formula & space group & theory & remark & result \\
\hline
La2Pt2SbP & P3m1 & r2SCAN & - & electron occupation of the 5d subshell per lanthanum atom 2.0; mean energy of the filled lanthanum 5d states measured from the Fermi level -3.17 eV; electron occupation of the 4f subshell per lanthanum atom 0.2; mean energy of the filled lanthanum 4f states measured from the Fermi level -2.25 eV; electron occupation of the 5d subshell per platinum atom 9.0; mean energy of the filled platinum 5d states measured from the Fermi level -3.68 eV \\
NH₄BF₄ & Pnma, orthorhombic & HSE06 & - & computed direct gap E_g^dir 10.31 eV; computed electronic band gap E_g with SOC included 10.30 eV \\
Zn₃PdSr₂Ge₄ & P-4m2, tetragonal & r2SCAN & - & lightness in the CIE L*a*b* color space 73; color coordinate a* 5; CIELAB yellow-blue coordinate b* -6; C*_ab 7 \\
Mn₁₂Nd & I-4m2, tetragonal & r2SCAN & - & ω_p 1.16 eV; Fermi velocity v_F (rms) 1.48 ×10⁵ m/s; ρ·λ 60.1 ×10⁻¹⁶ Ω m²; minimum plasma energy ħω_p 0.84 eV; maximum plasma frequency 1.62 eV; best-axis ρλ 31.3 ×10⁻¹⁶ Ω m² \\
WSc & P4/nmm, tetragonal & r2SCAN & - & interband contribution to ε_2 at 3 eV 15; interband contribution to ε_2 at 5 eV 12 \\
NiTi6N4 & Cmcm & r2SCAN & metallic, and in good metals electrons carry most of the heat & B/G ratio 1.69; speed of sound (longitudinal) 8.74 km/s; transverse wave speed c_T 5.03 km/s; Debye sound velocity v_D 5.58 km/s; T_D 749 K; glass limit of κ_lat 2.1 W/m-K \\
ZrGa₂Ba₃O₈ & P-3m1, trigonal & r2SCAN & - & conduction-band effective mass 0.81 mₑ \\
KIn₃Cr₂O₁₄H₆ & R-3m, rhombohedral & r2SCAN & - & electron occupation of the 3d subshell per chromium atom 3.9; mean energy of the filled chromium 3d states measured from the valence band edge -3.61 eV; electron occupation of the 2p subshell per oxygen atom 4.8; mean energy of the filled oxygen 2p states measured from the valence band edge -2.22 eV; electron occupation of the 1s subshell per hydrogen atom 0.3; mean energy of the filled hydrogen 1s states measured from the valence band edge -5.23 eV \\
Rh₄MgLa₂P₃ & P-4m2, tetragonal & r2SCAN & - & volume-normalised absorption cross-section of a small spherical particle in water over 400–700 nm 13 μm²/μm³; volume-normalised absorption cross-section of a small spherical particle in water over 700–1350 nm 6.5 μm²/μm³ \\
NbPtGa & F-43m & r2SCAN & - & first-neighbor distance r(Nb–Pt) 2.61 Å; first-neighbor distance r(Pt–Ga) 2.61 Å \\
Pb₂Rb₂CsBr₇ & C2/m, monoclinic & r²SCAN+rVV10 & - & energy above the convex hull 53 meV per atom; atomisation energy per atom 3.09 eV per atom; theoretical density 4.30 g/cm3; energy of formation including the spin-orbit interaction -1.463 eV per atom \\
Zn₉Ag₂Zr & R-3m, rhombohedral & r2SCAN & - & closest Zn–Zn contact distance 2.49 Å; first-neighbor distance r(Ag–Zn) 2.87 Å; first-neighbor distance r(Zr–Zn) 2.94 Å \\